DFT results

Within DFT (r2SCAN), a Ge DB (O_3 back-bonds) with added H near the GeO2/Ge(111) interface (depth in a-GeO2 = 5.9 Å, relative to interface 2) (remark: one site in one model; this method missed its lab check) is found to have a d(Ge-H), q = 0 of 1.506 Å, a harmonic wavenumber of the Ge-H stretching vibration for charge state 0 of 2245 cm⁻¹, an anharmonic Ge–H stretch-mode frequency at charge state 0 of 2182 cm⁻¹, a harmonic ν̃(Ge–D) for defect charge 0 of 1599 cm⁻¹ and an anharmonic Ge-deuterium stretching vibrational frequency in the 0 charge state of 1567 cm⁻¹.